Compound  Symmetry  Functional  Energy of formation [eV/atom]
CaLa2S3F2  R-3m  r²SCAN  -3.19
SrPtAl2  Cmcm  r²SCAN  -0.89